DFT results

Crystal; System; Functional; Remark; Result
hydroxylated α-quartz SiO2(0001) with 9.7 geminal silanols per nm²; etch step (*O)2Si(OH)2 + HF(g) + HF(g) → (*O)2SiF(OH) + HF(g) + H2O(g) (HF replacing OH, with a second HF as the proton's relay), A = 1.44 nm² per surface cell; transition-state theory on ωB97M-V//r²SCAN+rVV10; "r2SCAN+rVV10 missed its lab check on barriers; the products lie above the transition state"; "log10 of the rate constant of crossing the barrier in s⁻¹ (from the adsorbed state, 25 °C) -1.3; log10 of the rate constant of crossing the barrier in s⁻¹ (from the adsorbed state, 250 °C) 4.3; log10 of the rate constant of crossing the barrier in s⁻¹ (from the adsorbed state, 600 °C) 7.2"
hydroxylated β-Ga2O3(010) with 5.8 terminal and 5.8 bridging OH/nm²; "reaction O-H* + O-Ga(NMe2)2* → (O)2Ga(NMe2)* + HNMe2 (later ligand exchange; following O-H* + Ga(NMe2)3 → O-Ga(NMe2)2* + HNMe2; the grafted Ga is bonded to one O and one OH of the surface), lateral cell area of 1.37 nm²"; transition-state theory on r²SCAN+rVV10; "this method missed its lab check on barriers; other bonds change too; the products lie above the transition state"; "log10 of the rate constant of crossing the barrier in s⁻¹ (from an intermediate, 100 °C) 7.1; log10 of the rate constant of crossing the barrier in s⁻¹ (from an intermediate, 200 °C) 8.3; log10 of the rate constant of crossing the barrier in s⁻¹ (from an intermediate, 300 °C) 9.1; log10 of the rate constant of crossing the barrier in s⁻¹ (from an intermediate, 400 °C) 9.7"
bare germanium (001) wafer surface, 2×1 reconstructed; "reaction In (second layer) + Ge (top layer) → In (top layer) + Ge (second layer) (direct exchange between the top two layers; the two bonded atoms swap places directly, with no adatom or vacancy to help), lateral cell area of 2.56 nm²"; transition-state theory on RPBE//r²SCAN+rVV10; "not checked against measurements; the reference surface relaxed to a lower form"; "log10 of the rate constant of crossing the barrier in s⁻¹ (300 °C) 9.8; log10 of the rate constant of crossing the barrier in s⁻¹ (400 °C) 10.3; log10 of the rate constant of crossing the barrier in s⁻¹ (500 °C) 10.7"
bare Al(111); reaction AlMe3 → AlMe2* + Me* (dissociative adsorption), 1.10 nm² cell; transition-state theory on rev-vdW-DF2//r²SCAN+rVV10; r2SCAN+rVV10 missed its lab check on barriers; log10 of the rate constant of crossing the barrier in s⁻¹ (from the adsorbed state, 400 °C) 11.2
amorphous Si2N2O with 1.7 NH2, 3.4 OH and 3.4 NH per nm²; etch step (*N)(*O)2Si(NH2) + HCl(g) → (*N)(*O)2SiCl + NH3(g) (HCl replacing NH2), at the Si that starts bonded to O at 1.63, O at 1.64, N at 1.71 and N at 1.72 Å, whose 1.71 Å bond breaks, 1.18 nm² cell; transition-state theory on HSE06-D3(BJ)//r²SCAN+rVV10; "r2SCAN+rVV10 missed its lab check on barriers; a higher saddle may lie on the way; a proton is already shared or passed in the adsorbed state; its edge-sharing tetrahedra may be unusually reactive; one patch of a glass that a learned potential made; one site of one small amorphous model; the saddle covers only a later part of the step; the surface is metastable, as it has a lower form"; "log10 of the rate constant of crossing the barrier in s⁻¹ (from the adsorbed state, 25 °C) 0.3; log10 of the rate constant of crossing the barrier in s⁻¹ (from the adsorbed state, 250 °C) 5.8; log10 of the rate constant of crossing the barrier in s⁻¹ (from the adsorbed state, 600 °C) 8.7"
otherwise clean Si(001)-2×1, with its top layer of Ge; "reaction SiH2CH3* → SiH(CH3)* + H* (decomposition of an adsorbed fragment; the group's H moves to a surface Ge atom that is three or more bonds from its site, and its Si atom bonds to a surface Ge atom that is two bonds from its site) at the two atoms of one dimer (Ge-SiH2CH3 and Ge-H), 2.36 nm² cell"; transition-state theory on RPBE//r²SCAN+rVV10; "r2SCAN+rVV10 missed its lab check on barriers; a state with two lone dangling bonds may have a lower, spin-polarized form; the reference surface relaxed to a lower form; the saddle may be that of another motion"; "log10 of the rate constant of crossing the barrier in s⁻¹ (400 °C) 1.8; log10 of the rate constant of crossing the barrier in s⁻¹ (600 °C) 4.3"
β-Si3N4(0001) bearing 6.0 NH2 groups and 6.0 NH groups per nm²; "reaction N-WCl4* + NH3 + NH3 → N-WCl3(NH2)* + NH3·HCl (co-reactant's ligand exchange; following N-H* + WCl5 → N-WCl4* + HCl; the grafted W is bonded to one N of the surface; one surface proton has also moved), lateral cell area of 1.50 nm²"; transition-state theory on HSE06-D3(BJ)//r²SCAN+rVV10; "r2SCAN+rVV10 missed its lab check on barriers; the products lie above the transition state"; "log10 of the rate constant of crossing the barrier in s⁻¹ (from the adsorbed state, 100 °C) -2.7; log10 of the rate constant of crossing the barrier in s⁻¹ (from the adsorbed state, 200 °C) 0.4; log10 of the rate constant of crossing the barrier in s⁻¹ (from the adsorbed state, 300 °C) 2.5; log10 of the rate constant of crossing the barrier in s⁻¹ (from the adsorbed state, 400 °C) 3.9"
F-terminated bixbyite In2O3(111) (3.4 F nm⁻²); "ligand transfer F* + Al(CH3)3 → CH3* + AlF(CH3)2, which hands CH3 to a top In atom (originally bonded to 3 O and 3 F; already with 2 CH3 in place of as many F; already 2.7 Å from its original site), A = 1.78 nm² per surface cell"; transition-state theory on HSE06-D3(BJ)//r²SCAN+rVV10; "r2SCAN+rVV10 missed its lab check on barriers; a higher saddle may lie on the way; the products lie above the transition state; the reagent may bind far more strongly at the surface's O"; "log10 of the rate constant of crossing the barrier in s⁻¹ (from the adsorbed state, 150 °C) 2.3; log10 of the rate constant of crossing the barrier in s⁻¹ (from the adsorbed state, 250 °C) 4.3; log10 of the rate constant of crossing the barrier in s⁻¹ (from the adsorbed state, 350 °C) 5.7"